Calculated properties

## intermediate in the aqueous cleavage of the B-O bond of B(OH)2-OSi(OH)3 (a cluster model of borosilicate glass) by H3PO4, 6 further explicit waters, etchant at 1 mol/L, associative path; at this point: adduct
B3LYP-D4/C-PCM results
d(B–O) for the bond to the leaving group: 1.459 Å

## intermediate of the gas-phase ligand exchange Cu(hfac)(vtms) + BH3 → CuH(vtms) + BH2OC(CF3)(CHC(CF3)(O)), singlet, with both the old and the new bonds; hfac: hexafluoroacetylacetonate, vtms: vinyltrimethylsilane, SiC5H12
ωB97X-D3(BJ) results
B-O bond distance (bond that forms during the reaction): 1.52 Å
Mayer bond order (MBO) of the B–O bond created during the reaction: 0.76

## transition state of the gas-phase ligand exchange MoO2(acac)2 + BH3 → MoH(O)2(acac) + BH2OC(CH3)(CHC(CH3)(O)), singlet path, step 1 of 2; acac: acetylacetonate
ωB97X-V results
B-O bond distance (bond that forms during the reaction): 1.58 Å
Mayer bond order (MBO) of the B–O bond created during the reaction: 0.52